formula  system  method  Si-N distance at the transition state (a bond that the reaction forms) [Å]  Si-N distance at the transition state (a bond that the reaction breaks) [Å]  lower bound on the transition state's imaginary frequency [cm-1]
(0001) surface of β-Si₃N₄ covered by 6.0 NH₂ and 6.0 NH per nm²  reaction N-SiH2(NEt2)* + NH2 → N-SiH2(NH2)* + NEt2 (ligand's substitution by a radical; following N-H* + SiH2(NEt2)2 → N-SiH2(NEt2)* + HNEt2; the grafted Si is bonded to one NH of the surface), in-plane supercell area 1.50 nm²  r2SCAN+rVV10  2.21  1.79  41